{"compound": "V2AuC", "space_group": "R-3m", "method": "RPA@r²SCAN", "ΔEf [eV atom⁻¹]": -0.39}